At the vdW-DF-cx level, a neutral H interstitial in TiNb2Zn6 (P6/mmm) (27-atom cell) shows a density of states within about 0.4 eV of the Fermi level of 0.552 states/eV per atom.

At the DFT-LDA level, a Na dopant on a Hf site in HfZrV4 (No. 216) (site fraction 1/4) shows a density of states within about 0.4 eV of the Fermi level of 1.521 states/eV per atom.

At the GGA-PBEsol level, a Cu dopant on a Ga site in BaAu2GaGe (No. 67) (site fraction 1/6) shows a density of states within about 0.4 eV of the Fermi level of 0.501 states/eV per atom.

According to r²SCAN, Nb substituting for Cr in MoCrC2 (P63/mmc) (1 in 8) has a density of states within about 0.4 eV of the Fermi level of 0.546 states/eV per atom.

According to r²SCAN, neutral interstitial O in FePt2Ni5 (No. 65) (32-atom host supercell) has a density of states within about 0.4 eV of the Fermi level of 0.846 states/eV per atom, a spin polarisation near the Fermi level of -66.35 % and a largest spin moment on one atom of 3.286 μB.

According to HSE06+D3(BJ), a P dopant on a S site (site 3 of 4) in TaNb2ReS8 (No. 44) (site fraction 1/16) (remark: doubtful: this method may have relaxed the cell to another structure than the given one) has a density of states within about 0.4 eV of the Fermi level of 0.269 states/eV per atom.

At the HSE level, neutral interstitial O in Pt2Au13 (No. 2) (30-atom host supercell) shows a density of states within about 0.4 eV of the Fermi level of 0.255 states/eV per atom.

According to r²SCAN, a neutral Cr vacancy defect (14-fold site) in V2Cr3 (No. 139) (25-atom host supercell) has a density of states within about 0.4 eV of the Fermi level of 0.874 states/eV per atom.

According to GGA-PBEsol, Mn3NiP4 (No. 6) has a density of states within about 0.4 eV of the Fermi level of 0.533 states/eV per atom.

At the DFT-LDA level, B substituting for C (site 1 of 2) in V8Ga2C3N3 (P-3m1) (16.7% B) shows a density of states within about 0.4 eV of the Fermi level of 0.620 states/eV per atom.

According to optB88-vdW, MgIrZn2 (No. 119) has a density of states within about 0.4 eV of the Fermi level of 0.354 states/eV per atom.

At the GGA-PBEsol level, a neutral Yb vacancy defect in YbCoIn5 (No. 123) (28-atom host supercell) (remark: doubtful: the average over energy may be far from the value at the Fermi level itself, and can even change the other way) shows a density of states within about 0.4 eV of the Fermi level of 1.238 states/eV per atom.

According to GGA-PBEsol, a neutral C interstitial in Ru5Rh (R32) (24-atom cell) has a density of states within about 0.4 eV of the Fermi level of 0.865 states/eV per atom.

According to BLYP, a neutral Zn vacancy defect (5-fold site) in Y2AuZn5 (No. 11) (32-atom host supercell) has a density of states within about 0.4 eV of the Fermi level of 0.571 states/eV per atom.

According to r²SCAN, an Au dopant on a Pd site in PdNi7 (No. 123) (x_Au = 11.1%) has a density of states within about 0.4 eV of the Fermi level of 1.189 states/eV per atom, a spin polarisation near the Fermi level of -74.46 %, a net spin moment of the cell of 48.85 μB and a largest spin moment on one atom of 0.824 μB.

At the AM05 level, a Zn dopant on an Ag site (next to 2 Ag, 6 Ca and 1 Sr) in SrCa3Ag4 (No. 25) (site fraction 1/16) shows a density of states within about 0.4 eV of the Fermi level of 0.560 states/eV per atom.

According to SOGGA, Nb10Ge7 (P-31m) has a density of states within about 0.4 eV of the Fermi level of 0.535 states/eV per atom.

At the HSE level, Zr10AlSn5 (No. 12) (short dopant–dopant distance) shows a density of states within about 0.4 eV of the Fermi level of 0.435 states/eV per atom.

At the r2SCAN-L level, Ba substituting for Sr in SrCaN4 (C2) (1 in 4) shows a density of states within about 0.4 eV of the Fermi level of 0.471 states/eV per atom.

At the GGA-PBEsol level, Fr2HgF6 (No. 225) (remark: doubtful: the average over energy may be far from the value at the Fermi level itself, and can even change the other way) shows a density of states within about 0.4 eV of the Fermi level of 0.614 states/eV per atom.

At the HSE level, AlInB4SbAs5 (Cm) (remark: doubtful) shows a density of states within about 0.4 eV of the Fermi level of 0.129 states/eV per atom.

According to DFT-LDA, ScRuGa (P-62m) has a density of states within about 0.4 eV of the Fermi level of 0.563 states/eV per atom.

At the LAK level, W3Pd (No. 223) shows a density of states within about 0.4 eV of the Fermi level of 0.883 states/eV per atom.

At the r2SCAN+SOC level, LaPt2Ge (No. 62) shows a density of states within about 0.4 eV of the Fermi level of 0.338 states/eV per atom.

At the GGA-PBEsol level, LaW8C9 (No. 9) (middle pair) shows a density of states within about 0.4 eV of the Fermi level of 0.367 states/eV per atom and an interaction energy of the pair (negative for attraction) of -0.727 eV.

At the r²SCAN level, LaRhGa (No. 194) shows a density of states within about 0.4 eV of the Fermi level of 0.708 states/eV per atom.

At the rev-vdW-DF2 level, InGaTe2 (No. 156) shows a density of states within about 0.4 eV of the Fermi level of 0.048 states/eV per atom.

According to r²SCAN, Mg2CrMn3S8 (R-3m) has a density of states within about 0.4 eV of the Fermi level of 0.344 states/eV per atom, a spin polarisation near the Fermi level of 99.98 % and a largest spin moment on one atom of 3.963 μB.

At the GGA-PBEsol level, Ti3Ir2Zn3 (No. 189) shows a density of states within about 0.4 eV of the Fermi level of 0.627 states/eV per atom.

According to HISS, Zr5N5O2 (No. 12) has a density of states within about 0.4 eV of the Fermi level of 0.075 states/eV per atom.

At the r²SCAN level, a neutral Pd vacancy defect (site 3 of 4) in Sc2HfPd9 (No. 123) (24-atom host supercell) shows a density of states within about 0.4 eV of the Fermi level of 0.398 states/eV per atom.

At the GGA-PBEsol level, a neutral Mg vacancy defect in Ba3CaMg2 (No. 123) (24-atom host supercell) shows a density of states within about 0.4 eV of the Fermi level of 1.250 states/eV per atom.